Calculated properties

## trigonal Ti3MnC2As2 (space group P3m1)
r2SCAN results
magnetic moment per atom: 0.25 μ_B/atom